DFT results

We ran DFT-r2SCAN on AuPt₂V in P4/mmm, No. 123 and found that its absolute value of the spin moment μS at the V site (SOC included) is 1.13 μB.

When Ni₂HgTeO₆ in R3, No. 146 is calculated with r²SCAN+U, the absolute value of the spin moment μS at the Ni site (SOC included) is 1.69 μB.

When ReCe₂C₂ in Pnma, No. 62 is calculated with DFT-r2SCAN, the absolute value of the spin moment μS at the Ce site (SOC included) is 0.50 μB.

When Cu₂YSr₂TlO₇ in P4/mmm, No. 123 is calculated with DFT-r2SCAN, the absolute value of the spin moment μS at the Cu site (SOC included) is 0.49 μB.